Task: estimate the HISS result for a titanium interstitial (Tiᵢ) in m-HfO₂ (net spin 1 μB at charge +1 and 0 μB at charge 0) (remark: the spin is unsure; such barriers missed their lab check, and real ones can be far lower).
Answer: classical electron-capture energy barrier from the crossing of the configuration-coordinate curves, initial charge +1 0.01 eV and Marcus-theory energy barrier to electron capture, initial charge +1 0.01 eV